formula; symmetry; functional; volume per atom [Å³ per atom]
CuHgZn2InS5; P1; DFT-r2SCAN; 21.3
HgAl2Se2; P-3m1; r2SCAN+rVV10; 25.9
KYPt2; Pmmn; DFT-r2SCAN; 25.3
Ba3Pt7Ag8; P-62m; DFT-r2SCAN; 20.7
RbZr10O4N8; P21/m; DFT-r2SCAN; 13.7
Na4Pd2Pt2InGa; P2/m; DFT-r2SCAN; 20.9
Sr2La4Cu4O13; Cmmm; DFT-r2SCAN; 13.0
CaY12Zr2TcO24; R-3; DFT-r2SCAN; 14.5